{"formula": "SiO2 layer on the 4H-SiC(11-20) surface", "case": "Si atom (bonded to 4 O at 1.58 to 1.62 Å; 3.8 Å from the defect's centre; 3.3 Å into the amorphous SiO2 from the other interface) at interstitial C (charge +2; 3.9 Å into the amorphous SiO2 from the interface) in a stack", "xc": "HSE06 ΔSCF", "remark": "atoms' shifts narrowly missed their lab check; one small model of the interface; includes a wider rearrangement of the stack; not converged with the cell's size; the frozen core made Si's shifts 12% too large in test molecules", "Si 2p core-level shift relative to the same atom in the defect-free structure [eV]": 0.18}
{"formula": "SiO2/Si(001) interface", "case": "Si atom (bonded to 3 Si at 2.31 to 2.34 Å and 1 In at 2.52 Å; bonded to the added In; 5.2 Å into the Si from the interface) at In on Si's site with added H (charge 0; 3.2 Å into the Si from the interface) in a stack", "xc": "PBEsol ΔSCF on HSE06 geometries", "remark": "atoms' shifts narrowly missed their lab check; one small model of the interface; the frozen core made Si's shifts 12% too large in test molecules", "Si 2p core-level shift relative to the same atom in the defect-free structure [eV]": -0.34, "initial-state Si 2p binding energy shift relative to the same atom in the defect-free structure [eV]": -0.28, "final-state component of the Si 2p CLS vs. the same atom in the defect-free cell [eV]": -0.06}